Simulation summary

Compound  Symmetry  System  Method  Remark  Defect formation enthalpy ΔHf [eV]
AlIn₃P₄  P4̄3m  neutral vacant aluminum site, Al-rich limit  DFT (r2SCAN)  ends as P on Al's site beside a vacancy of P  4.52
chalcopyrite InGaP2  I-42d  neutral In vacancy, In-rich  DFT (r2SCAN)  ends as P on In's site beside a vacancy of P  4.38
AlFe₂Si  P4/mmm  neutral vacant silicon site, Si-rich limit  DFT (r2SCAN)  -  1.48
Ni₅Mn₃  Cmmm  neutral vacant nickel site, Wyckoff 4e, x = 0.25, y = 0.25, z = 0, nickel-rich growth conditions  DFT (r2SCAN)  -  1.83
Ca₃Si₉B₃₆C  R3m  neutral vacant silicon site, 3a site (0, 0, 0.71), Si-rich conditions  DFT (r2SCAN)  ends as B on Si's site beside a vacancy of B  3.57
cassiterite (stannic oxide)  -  neutral vacant tin site, Sn-rich limit  DFT (r2SCAN)  -  12.45
hexagonal YPdAl  P-62m  neutral Y vacancy, Y-rich  DFT (r2SCAN)  ends as Al on Y's site beside a vacancy of Al  2.95
Ga₂Pd₂La  P4/nmm  neutral vacant lanthanum site, La-rich limit  DFT (r2SCAN)  ends as another defect, in which one Pd atom has left its own site and ends 1.2 Å from the empty one  3.95
MnSc2Se4  Fd-3m  neutral Sc vacancy, Sc-rich  DFT (r2SCAN)  ends as Mn on Sc's site, 4.6 Å from a vacancy of Mn  6.33
Ir₃Ca₅O₁₂  P6̄2m  neutral vacant iridium site, Ir-rich limit  DFT (r2SCAN)  ends as Ca on Ir's site, 3.9 Å from a vacancy of Ca  3.70
Mn2VAl  Fm-3m  neutral Al vacancy, Al-rich  DFT (r2SCAN)  ends as V on Al's site beside a vacancy of V  2.88
magnesium orthosilicate  Cmc2₁  neutral vacant silicon site, Si-rich limit  DFT (r2SCAN)  -  12.74
Nd₂GeO₅  P2₁/c  neutral vacant germanium site, Ge-rich limit  DFT (r2SCAN)  -  8.07
Cu2ZnIn2S5  Cm  neutral Zn vacancy, Zn-rich  DFT (r2SCAN)  ends as Cu on Zn's site beside a vacancy of Cu  1.45
Al₂Nb₃C  P4₁32  neutral vacant niobium site, Nb-rich limit  DFT (r2SCAN)  -  4.02
Sn₂Cu₅S₇  C2  neutral vacant tin site, Sn-rich limit  DFT (r2SCAN)  ends as Cu on Sn's site beside a vacancy of Cu  2.27
Sr₆CaZrB₆O₁₈  R3̄  neutral vacant calcium site, Ca-rich limit  DFT (r2SCAN)  ends as Sr on Ca's site beside a vacancy of Sr  10.33
AlIn₇P₈  F4̄3m  neutral vacant aluminum site, Al-rich limit  r2SCAN+rVV10  ends as P on Al's site beside a vacancy of P  4.63
AgMgVO4  Pnma  neutral Mg vacancy, Mg-rich  DFT (r2SCAN)  ends as Ag on Mg's site beside a vacancy of Ag  7.05
Co₂Ta₄C  Fd3̄m  neutral vacant tantalum site, Wyckoff position 16c at (0, 0, 0), Ta-rich limit  DFT (r2SCAN)  ends as Co on Ta's site, 4.2 Å from a vacancy of Co  2.83
spinel MnLu₂S₄  -  neutral vacant lutetium site, Lu-rich limit  DFT (r2SCAN)  ends as Mn on Lu's site, 4.5 Å from a vacancy of Mn  8.02
stannite CdCu₂SiTe₄  -  neutral vacant silicon site, Si-rich limit  r2SCAN+rVV10  ends as Cu on Si's site, 4.2 Å from a vacancy of Cu  1.13
petedunnite (ZnCaSi₂O₆)  C2/c  neutral vacant zinc site, Zn-rich limit  DFT (r2SCAN)  ends as Ca on Zn's site beside a vacancy of Ca  6.85
YSrSi₄N₇  P6₃mc  neutral vacant yttrium site, Y-rich limit  DFT (r2SCAN)  ends as Sr on Y's site beside a vacancy of Sr  11.39